Simulation summary

When GaCo6Fe (P-6m2) is calculated with DFT-r2SCAN, the energy of formation is 0.03 eV per atom.

We ran DFT-r2SCAN on LiCsSi2 (Fd-3m) and found that its calculated band gap is 0.90 eV.